Calculated properties

| formula | space group | system | method | remark | result |
|---|---|---|---|---|---|
| C14H26CoO6 | P-1 | - | r²SCAN+rVV10 | without LO-TO splitting | highest phonon wavenumber at q = 0 (without LO–TO splitting) 3298 cm^-1 |
| ordered Cd0.5Zn0.5Te0.25Se0.75 | C2, #5 | - | r²SCAN+rVV10 and r²SCAN | - | elastic constant C11 81.1 GPa; elastic constant C12 48.4 GPa; elastic constant C13 38.0 GPa; elastic constant C22 74.1 GPa; elastic constant C23 49.6 GPa; elastic constant C33 85.1 GPa |
| ZnAl2Te2Se2 | C2 | - | r²SCAN | - | rms displacement of Te along one axis at 0 K 4.0 pm; rms displacement of Te along one axis at 300 K 10.3 pm |
| Ag2CoCr2S6 | C2/m, #12 | at 600 K | r²SCAN | - | median phonon MFP for thermal transport 10 nm; median v_g (heat carriers) 2.7 km/s; median relaxation time τ of the heat carriers 3.2 ps |
| BeO4Zn3 | I-42m, #121 | - | r²SCAN | - | distance between the nearest beryllium and oxygen atoms 1.66 Å; distance between the nearest zinc and oxygen atoms 1.96 Å |
| GePSb | Pm, #6 | - | r²SCAN and r²SCAN+rVV10 | - | ε_inf 15.7; ionic dielectric constant ε_ion 1.58; optical index n 3.96; Δn 0.979; reflectance R (hν < E_g) 0.356; electronic polarizability α_e 15.1 Å³ per formula unit |
| Rh2S3 | R-3c, #167 | at 600 K | r²SCAN | - | κ_L along a 12 W/mK; phonon thermal conductivity along b 12 W/mK; lattice thermal conductivity along the c axis 13 W/mK |
| NiSe3Si | C2/m, #12 | - | r²SCAN+rVV10 | - | phonon cutoff frequency 476 cm^-1; arithmetic mean of the phonon frequencies 208 cm^-1; first-moment Debye temperature 400 K; widest gap in the phonon density of states 67 cm^-1; vibrational zero-point energy 38.7 meV/atom; specific heat capacity at constant volume c_V (T = 298 K) 0.347 J/g·K |
| Mn3PS8 | R-3m | at 300 K | r²SCAN+rVV10 | - | κ_L along a 46 W/mK; phonon thermal conductivity along b 46 W/mK; lattice thermal conductivity along the c axis 3.0 W/mK |
| OZn | P3m1, #156 | - | r²SCAN | - | ⟨ħω_LO⟩ 69 meV |
| InGa2MoO6 | C2/c | at 600 K | r²SCAN+U | - | κ_L along a 7.7 W/mK; phonon thermal conductivity along b 9.2 W/mK; lattice thermal conductivity along the c axis 12 W/mK |
| LaO24Y15 | C2, #5 | electrons in the conduction band | HSE06 with spin–orbit coupling | - | S (300 K, doping 1e+18 cm⁻³) -413 μV/K; S (300 K, doping 1e+19 cm⁻³) -222 μV/K; S (300 K, doping 1e+20 cm⁻³) -74 μV/K |